First-principles data

At the PBEsol level, ordered In<sub>0.25</sub>Ga<sub>0.5</sub>Al<sub>0.25</sub>Sb<sub>0.5</sub>As<sub>0.5</sub> in No. 8 (-2% uniaxial deformation along [001]) shows an energy relative to the unstrained cell of 2.845 meV/atom and a uniaxial stress, positive in tension of -1.679 GPa.